Simulation summary

## cubic zirconium pyrovanadate (space group Pa-3, #205), Br-for-O substitution (Br_O) (next to 1 V), 1/28 substitution
PBEsol+DMFT results
largest local d moment surviving at long times in the paramagnet: 0.923 μ_B
largest equal-time local magnetic moment of any d shell: 1.622 μ_B